Task: estimate the rVV10 result for an As_S center (site 6 of 8) in HfTi₂SnS₈ (P3m1) (1 in 24) (remark: doubtful).
Answer: energy of substitution 2.09 eV

Task: estimate the r²SCAN+D3(BJ)-ATM result for the (010) surface of SrCa5S6 (C2/m) (18.1 Å film).
Answer: EA 2.37 eV

Q: What does DFT (PBEsol) give for the (100) surface of Ca3Pt2Au (Cmmm) (7.4 Å film)?
A: The electronic DOS in a window of about ±0.2 eV centered on the Fermi energy is 0.338 states/eV per atom.

Task: estimate the SevenNet-0 (machine-learned potential) result for a Ba₂SrMg(110) slab (P4/mmm) (15.3 Å film).
Answer: surface energy σ 0.14 J/m²

Q: What does r2SCAN meta-GGA give for a Mo_In center in rocksalt indium monoarsenide (Fm3̄m) (1 in 16) (remark: doubtful)?
A: The electronic DOS in a window of about ±0.4 eV centered on the Fermi energy is 0.420 states/eV per atom.

Q: What does SOGGA give for Ir₂RhAl₈ (Immm)?
A: The electronic DOS in a window of about ±0.4 eV centered on the Fermi energy is 0.265 states/eV per atom.

Task: estimate the HSE06 hybrid DFT result for a slab model of the (001) surface of Ti₂MoGe₂Si₄ (about 13 Å thick (on the ordered crystal's own axes), with Ni for the outermost Si).
Answer: electronic DOS in a window of about ±0.2 eV centered on the Fermi energy 0.563 states/eV per atom

Q: What does HSE06 hybrid DFT give for a Cd_Zn center (4-fold site) in LaZn₃In (C2/m) (1 in 18)?
A: The electronic DOS in a window of about ±0.4 eV centered on the Fermi energy is 0.376 states/eV per atom.

Q: What does r2SCAN meta-GGA give for PdNi2Si4 (R-3m)?
A: The formation energy per atom is -0.42 eV per atom.

Q: What does HSE06 hybrid DFT give for La₄InTe₃ (I4/mmm)?
A: The electronic DOS in a window of about ±0.4 eV centered on the Fermi energy is 0.336 states/eV per atom.

Task: estimate the rev-vdW-DF2 result for Bi₃InS₆ (Cm).
Answer: calculated largest eigenvalue gap in the neighborhood of the Fermi level 0.865 eV and calculated E_gap (HOMO-LUMO) 0.865 eV

Q: What does r2SCAN meta-GGA give for a neutral As-on-Ga antisite (next to 2 P and 2 Sb) in Ga4PAsSb2 (Pmm2) (32-atom cell)?
A: The average displacement of first-nearest-neighbor atoms away from the defect site is 0.100 Å and the maximum host-atom displacement is 0.281 Å.

Q: What does WC give for RhAg3Zn4 (P4/mmm)?
A: The electronic DOS in a window of about ±0.4 eV centered on the Fermi energy is 0.255 states/eV per atom.

Q: What does DFT (PBEsol) give for Ni substituting for Ta in M-type LuTaO4 (C2/c) (1 in 4)?
A: The net spin magnetisation per cell is 1 μ_B and the largest on-site spin moment is 0.305 μ_B.

Task: estimate the mBEEF result for a Zn_Al center (site 1 of 2) in TiPd₄Al₃ (R3̄m) (1 in 12) (remark: doubtful: it includes the strain energy of another functional's geometry).
Answer: energy of substitution 0.84 eV

Task: estimate the HSE06 hybrid DFT result for a CoAg₂Al₂(112̄0) slab (R3m) (5.6 Å film).
Answer: electronic DOS in a window of about ±0.2 eV centered on the Fermi energy 0.203 states/eV per atom, spin polarization near E_F 14.85 % and largest on-site spin moment 1.988 μ_B